Computed values

[r2SCAN] Na2BaSi4 (Ima2): bulk over shear modulus = 1.74, longitudinal sound speed = 4.35 km/s, transverse sound speed = 2.48 km/s, mean sound speed = 2.75 km/s, Debye temperature = 276 K, minimum lattice thermal conductivity = 0.59 W/(m K)